Computed values

formula  space group  case  theory  remark  γ_surf [J m-2]  measured
Sc4CdPb (11-20)  No. 187  10.0 Å thick layer  PBE  doubtful: it includes the strain energy of another functional's geometry  1.11  -
ordered PdSi0.5Ge0.5 (010)  No. 26  12.3 Å thick layer  r²SCAN  -  1.63  -
Mg2ZnO3 (001)  No. 139  6.3 Å thick layer  MACE-MPA-0 (machine-learned potential)  -  0.79  -
PdNi3  P21/m  (010) surface, 7.2 Å film  SevenNet-l3i5 (machine-learned potential)  -  1.92  -
LiInO2  I41/amd  (110) surface, 7.7 Å film  rVV10  doubtful: it includes the strain energy of another functional's geometry  1.65  -
cubic AlSb (110)  -  13.2 Å thick layer  LDA  doubtful: it includes the strain energy of another functional's geometry  0.72  -
hexagonal close-packed Tc (10-10)  -  11.8 Å thick layer  PBEsol  -  2.87  -
LiGaSe2  R3m  (11-20) surface, 10.1 Å film  PET-OMAD-S (machine-learned potential)  -  0.26  -
ZrPtSi2 (010)  No. 31  11.6 Å thick layer  PET-OMat-S (machine-learned potential)  -  1.65  -
CdZnSSe  P3m1  (11-20) surface, 6.2 Å film  PBE  -  0.30  -
MgTa2O6 (001)  No. 136  18.4 Å thick layer  PBEsol  -  2.25  -
Al2O3 (010)  No. 60  7.2 Å thick layer  optB88-vdW  doubtful: it includes the strain energy of another functional's geometry  2.35  Al2O3 (phase not stated): mean surface energy = 0.905 J/m² (face)
orthorhombic FeSe2 (100)  -  9.4 Å thick layer  LDA  doubtful  1.94  -
LaSbTe (100)  No. 129  10.9 Å thick layer  PBEsol  -  0.92  -
Co2Pd  Immm  (100) surface, 6.5 Å film  PW91  doubtful: it includes the strain energy of another functional's geometry  1.90  -
ordered Si1.5Ge0.5C (100)  No. 119  8.1 Å thick layer  PBEsol  -  1.31  -
Au6Ag  C2/m  (001) surface, 12.7 Å film  PBEsol  -  1.23  -
ZrLiSiAs  P4/nmm  (100) surface, 7.3 Å film  PBE  doubtful: it includes the strain energy of another functional's geometry  1.67  -
3C-AlN (110)  -  6.2 Å thick layer  PBE  doubtful: it includes the strain energy of another functional's geometry  2.37  -
GeSc2SeTe3  Imm2  (010) surface, 14.5 Å film  LDA  doubtful: it includes the strain energy of another functional's geometry  0.44  -
CrB-type ScSi  Cmcm  (100) surface, 7.9 Å film  PET-MAD-S 1.6 (machine-learned potential)  -  1.92  -
YNbO4  P21  (100) surface, 15.3 Å film  SevenNet-0 (machine-learned potential)  -  0.85  -
RuRh5  C2/m  (100) surface, 5.7 Å film  PBE  doubtful: it includes the strain energy of another functional's geometry  2.26  -
WP (100)  No. 109  4.8 Å thick layer  r²SCAN  doubtful: it includes the strain energy of another functional's geometry  2.45  -
MoGeSi  I4mm  (110) surface, 6.8 Å film  PBE  doubtful: it includes the strain energy of another functional's geometry  1.90  -
ordered Mg0.5Zn0.5O (10-10)  No. 166  5.2 Å thick layer  PBEsol  -  1.76  -
HfZr2N3 (010)  No. 12  4.8 Å thick layer  optB88-vdW  doubtful: it includes the strain energy of another functional's geometry  3.12  -
TaN  P-62m  (10-10) surface, 6.0 Å film  optB88-vdW  doubtful: it includes the strain energy of another functional's geometry  3.63  -
marcasite-type RuAs2 (100)  No. 58  13.6 Å thick layer  LDA  doubtful: it includes the strain energy of another functional's geometry  2.46  -
CuInSSe  P3m1  (11-20) surface, 4.0 Å film  PET-OMAD-S (machine-learned potential)  -  0.30  -
TiAl2 (001)  No. 141  6.0 Å thick layer  r²SCAN  doubtful: it includes the strain energy of another functional's geometry  1.72  -
rock salt RbF (001)  No. 225  8.6 Å thick layer  SevenNet-l3i5 (machine-learned potential)  -  0.17  -